alpha-quartz SiO2 [P3221], C on O's site next to interstitial Cu, charge +1, spin 1, about C1 symmetry, nucleus: Cu with 1 C at 1.90 Å and 3 O at 2.05 to 2.11 Å, part of the defect, 1.9 Å from the atom with the most spin; PBEsol on HSE06 geometries (remark: transition-metal guests' couplings missed their lab check; the ground state is unsure; the orbital term is left out, and may be large); axial ⁶³Cu hyperfine coupling b (A∥ = a + 2b) 73.3 MHz
sinoite (Si2N2O), silicon-site copper (Cu_Si), charge 0, spin 3/2, about C1 symmetry, nucleus: Cu with 1 O at 1.81 Å and 3 N at 1.87 to 1.89 Å, part of the defect and with the most spin; HSE06 (remark: transition-metal guests' couplings missed their lab check; the orbital term is left out, and may be large); axial ⁶³Cu hyperfine coupling b (A∥ = a + 2b) 35.0 MHz
cubic diamond (C), copper substitutional (Cu_C), charge -1, spin 1, about C2v symmetry, nucleus: Cu with 8 C at 1.76 to 2.49 Å, part of the defect and with the most spin; HSE06 (remark: transition-metal guests' couplings missed their lab check; the orbital term is left out, and may be large); axial ⁶³Cu hyperfine coupling b (A∥ = a + 2b) -54.0 MHz
4H-SiC, silicon-site copper (Cu_Si), 4H polytype, charge +1, spin 1, on the hexagonal site of Si, about C1 symmetry, nucleus: Cu with 4 C at 2.00 to 2.02 Å, part of the defect, 2.01 Å from the atom with the most spin; PBEsol on HSE06 geometries (remark: transition-metal guests' couplings missed their lab check; the orbital term is left out, and may be large); axial ⁶³Cu hyperfine coupling b (A∥ = a + 2b) -35.9 MHz
α-Al2O3 [R-3c, no. 167], copper interstitial defect (Cu_i), charge +2, spin 1/2, about Ci symmetry, nucleus: Cu with 6 O at 1.93 to 2.06 Å and 2 Al at 2.25 Å, part of the defect and with the most spin; PBEsol on HSE06 geometries (remark: transition-metal guests' couplings missed their lab check; the orbital term is left out, and may be large); axial ⁶³Cu hyperfine coupling b (A∥ = a + 2b) -224 MHz
ordered Hf0.5Zr0.5O2 [Pc, no. 7], hafnium-site copper (Cu_Hf), polar orthorhombic phase, Hf and Zr in alternate (001) planes, charge +1, spin 2, about C1 symmetry, nucleus: Cu with 6 O at 1.94 to 2.22 Å, part of the defect and with the most spin; DD-PBE0 on HSE06 geometries (remark: transition-metal guests' couplings missed their lab check; this charge is never the stable one; a lower, rearranged state exists; the orbital term is left out, and may be large); axial ⁶³Cu hyperfine coupling b (A∥ = a + 2b) 9.41 MHz
m-HfO2, copper interstitial defect (Cu_i), charge +2, spin 1/2, about Ci symmetry, nucleus: Cu with 4 O at 1.90 to 1.91 Å and 2 Hf at 2.55 Å, part of the defect and with the most spin; r2SCAN on HSE06 geometries (remark: transition-metal guests' couplings missed their lab check; the orbital term is left out, and may be large); axial ⁶³Cu hyperfine coupling b (A∥ = a + 2b) -226 MHz
wurtzite GaN [P63mc], Cu on Ga's site, charge -1, spin 1/2, about Cs symmetry, nucleus: Cu with 4 N at 1.96 to 2.05 Å, part of the defect and with the most spin; HSE06 (remark: transition-metal guests' couplings missed their lab check; the orbital term is left out, and may be large); axial ⁶³Cu hyperfine coupling b (A∥ = a + 2b) 279 MHz
wurtzite ZnO [P63mc, no. 186], zinc-site copper paired with the zinc vacancy (Cu_Zn–V_Zn), charge -2, spin 1/2, about Cs symmetry, nucleus: Cu with 4 O at 1.82 to 2.08 Å, part of the defect and with the most spin; r2SCAN on HSE06 geometries (remark: transition-metal guests' couplings missed their lab check; the orbital term is left out, and may be large); axial ⁶³Cu hyperfine coupling b (A∥ = a + 2b) 246 MHz
rutile (TiO2), titanium-site copper (Cu_Ti), charge +2, spin 5/2, about C1 symmetry, nucleus: Cu with 6 O at 1.95 to 1.97 Å, part of the defect and with the most spin; DD-PBE0 on HSE06 geometries (remark: transition-metal guests' couplings missed their lab check; a lower, rearranged state exists; the orbital term is left out, and may be large); axial ⁶³Cu hyperfine coupling b (A∥ = a + 2b) -4.79 MHz
diamond cubic Si, zinc substitutional paired with a copper interstitial defect (Zn_Si–Cu_i), charge +1, spin 1, about C3v symmetry, nucleus: Cu with 1 Zn at 2.34 Å and 6 Si at 2.55 to 2.58 Å, part of the defect, 2.58 Å from the atom with the most spin; HSE06 (remark: transition-metal guests' couplings missed their lab check; the ground state is unsure; probably depends on the cell's size; the orbital term is left out, and may be large); axial ⁶³Cu hyperfine coupling b (A∥ = a + 2b) 3.84 MHz
zinc-blende Si0.5Ge0.5, silicon-site copper (Cu_Si), an ordered alloy, charge -2, spin 1/2, about Cs symmetry, nucleus: Cu with 4 Ge at 2.32 to 2.36 Å, part of the defect, 2.36 Å from the atom with the most spin; PBEsol on HSE06 geometries (remark: transition-metal guests' couplings missed their lab check; the orbital term is left out, and may be large); axial ⁶³Cu hyperfine coupling b (A∥ = a + 2b) 39.1 MHz